cubic palladium manganese oxide (Pd₆MnO₈) in Fm3̄m, #225 by SCAN (remark: doubtful: it includes the strain energy of another functional's geometry) => energy of formation -0.6 eV per atom
Ta7Mn6Si8 in P2/m by DFT-PBE => energy of formation -0.3 eV per atom
Sc3SbSeTe5 in Cm by DFT-PBEsol => energy of formation -0.9 eV per atom
Er2Fe2CoSn5 in Ibam by DFT-PBE => energy of formation -0.2 eV per atom
orthorhombic ordered Sn₀.₅Ge₀.₅S in Pmn2₁, #31 by DFT (LDA) => energy of formation -0.4 eV per atom
orthorhombic intermetallic GdLaRh₂Hg₄ in Cmcm, #63 by PBE+U => energy of formation -0.4 eV per atom
monoclinic CNNbW in Pm, #6 by DFT-PBE (remark: doubtful: it includes the strain energy of another functional's geometry) => energy of formation -0.3 eV per atom
hexagonal NiSe by DFT-r2SCAN => energy of formation -0.3 eV per atom [experiment: NiSe (phase not stated): formation enthalpy -74.9 kJ/mol (298 K)]